a-HfO2 (6.7 F/nm²), surface Hf atom (bonded to 5 O, F and H; 3.4 Å below the adsorbate-free surface's top heavy atom) beside intact adsorbed SiHMe3, surface coverage 0.84 nm⁻² / r²SCAN+rVV10 (remark: one small patch, and a learned potential made the glass; the surface is metastable, as it has a lower form) / shortest Hf–O bond: 1.96 Å / max. Hf-O bond distance: 2.50 Å / internuclear distance of the hafnium-fluorine bond: 2.10 Å / internuclear distance of the hafnium-hydrogen bond: 2.18 Å